Computed values

compound & case & theory & distance from H to Sn (the 2 nearest Sn) [Å] & distance from H to Sn (the 3rd nearest Sn) [Å] & distance from H to O (the nearest O) [Å] \\
\hline
rutile tin(IV) oxide & O-site H (HO), in the q = +1 charge state & DFT-PBEsol & 2.13 & 2.18 & 2.55 \\